GGA-PBEsol run on Be4CdSnS6 in P2/m finished: ⟨d⟩ from the Be site to its 6 NNs = 2.343 Å
HSE06 run on tetragonal BaPtPb3 in I4mm finished: formation energy from the elements = -0.56 eV atom⁻¹